DFT results

## [La(C6H5O7)(H2O)6] (solvent: water), tricapped trigonal prismatic, singlet, ligand bound by 3 carboxyl O, protonated at alcohol O; ligand, in any protonation state: citrate
ωB97M-V/SMD//B3LYP-D4 with no outer waters results
lowest Wiberg bond order from La to the ligand's carboxyl O: 0.30
highest Wiberg bond order from La to the ligand's carboxyl O: 0.33
lowest Wiberg bond order from La to water: 0.21
highest Wiberg bond order from La to water: 0.24